First-principles data

According to PBE0-D3(BJ), the gas-phase reaction BMe2I → BMe2 + I has a B-I internuclear distance to the outgoing ligand in the undissociated reactant of 2.156 Å, a total Mayer-Wiberg bond order to the leaving ligand of 1.20, a relaxed stretching force constant of the bond being broken of 191 N/m, a Bader charge of the leaving ligand in the reactant of -0.41 e and a vertical electronic dissociation energy (unrelaxed fragments) of 391 kJ mol⁻¹.